Calculated properties

Compound	Symmetry	Case	Method	Remark	Specific surface energy [J/m²]
LaFeCN(100) surface	P4/nmm, No. 129	thickness t = 5.4 Å	MS1	doubtful: it includes the strain energy of another functional's geometry	1.4